optB86b-vdW predicts that HfIn3Nb2Ti6 in Cmmm, no. 65 (remark: doubtful: it includes the strain energy of another functional's geometry) has a ΔH_mix relative to Ti2NbIn (P4/mmm) and Ti2HfIn (P4/mmm) of 7.39 meV per atom.